PET-MAD-S 1.6 (machine-learned potential) run on Sn2Si6C7Ge (space group Cm), As substituting for C (site 2 of 7), 1 in 14 finished: energy of substitution = 2.62 eV
PET-OMat-S (machine-learned potential) run on NiTa (space group P6₃/mmc, #194), Ag dopant on a Ni site (Ag(Ni)), 1 in 18 finished: energy of substitution = 1.79 eV
PET-OMat-S (machine-learned potential) run on Ge₂Hf₃Ni₄Si₂ (space group C2/m, #12), Ga dopant on a Si site (Ga(Si)), 1 in 6 finished: energy of substitution = 0.83 eV
optB88-vdW run on O₈P₂W (space group P1̄, #2), S dopant on an O site (S(O)) (site 4 of 6), 1 in 32 (remark: doubtful: it includes the strain energy of another functional's geometry) finished: energy of substitution = 3.86 eV
DFT-PBEsol run on Y3WO7 (space group C2221), N substituting for O (site 2 of 5), 1 in 28 finished: energy of substitution = 1.70 eV
r2SCAN+D3(BJ)-ATM run on B₂NRh₂Sr (space group I4/mmm, #139), K dopant on a Sr site (K(Sr)), 1 in 5 finished: energy of substitution = 2.50 eV
PET-OMat-S (machine-learned potential) run on zinc-blende ZnS, Pb dopant on a Zn site (Pb(Zn)), 1 in 16 finished: energy of substitution = 1.75 eV
DFT-PBEsol run on A15 triniobium germanide, Ag dopant on a Nb site (Ag(Nb)), 1 in 24 finished: energy of substitution = 0.66 eV
hybrid DFT (HSE06) run on Lu₄O₉Sr₃ (space group R3, #146), Y dopant on a Lu site (Y(Lu)) (site 3 of 4), 1 in 8 finished: energy of substitution = -0.13 eV
r2SCAN+SOC run on PbS₂Sn (space group P1̄, #2), Au dopant on a Sn site (Au(Sn)), 1 in 8 (remark: doubtful: the cells may differ in a second way, such as a distortion that only some of them made, so their differences needn't come from the stated change) finished: energy of substitution = 0.68 eV
MACE-MPA-0 (machine-learned potential) run on AgCu2I4 (space group P-42m), Zn substituting for Cu, 1 in 8 finished: energy of substitution = -1.31 eV
SevenNet-l3i5 (machine-learned potential) run on Al₂SeSi (space group I4̄2d, #122), Ge dopant on a Si site (Ge(Si)), 1 in 8 finished: energy of substitution = -0.37 eV
BEEF-vdW run on Cd₃Se₄Te₄Zn₅ (space group R3m, #160), As dopant on a Se site (As(Se)) (site 4 of 4), 1 in 12 (remark: doubtful: it includes the strain energy of another functional's geometry) finished: energy of substitution = 1.62 eV
PET-OMat-S (machine-learned potential) run on Ag₆Al₂La (space group P4/mmm, #123), Sn dopant on an Al site (Sn(Al)), 1 in 8 finished: energy of substitution = -0.16 eV
hybrid DFT (HSE06) run on AuIn₃Ti₄ (space group P4/mmm, #123), Al dopant on an In site (Al(In)) (site 2 of 2), 1 in 12 (remark: doubtful: it includes the strain energy of another functional's geometry) finished: energy of substitution = -0.32 eV
DFT (r2SCAN) run on Pd₃Si₄Y₂Zn (space group P4̄m2, #115), Fe dopant on a Pd site (Fe(Pd)) (5-fold site), 1 in 12 finished: energy of substitution = 0.97 eV